First-principles data

| Formula | System | Theory | Remark | Transport cross-section σtr at E = 100 eV [Å²] | Transport cross-section σtr at E = 300 eV [Å²] | Transport cross-section σtr at E = 1000 eV [Å²] | Transport cross-section σtr at E = 3000 eV [Å²] |
|---|---|---|---|---|---|---|---|
| neutral Xe atom interacting with a neutral Ta atom in vacuum | lowest-lying state found, classical elastic scattering, repulsive part of the interaction, vs. relative kinetic energy | scalar-relativistic LDA | not checked against measurements | 5.92 | 3.76 | 2.12 | 1.19 |